{"formula": "GaMnLa3S7", "sg": "No. 173", "xc": "r2SCAN meta-GGA", "hole mass (in the ab plane) [m_e]": 4.6, "hole mass (along c) [m_e]": 4.8}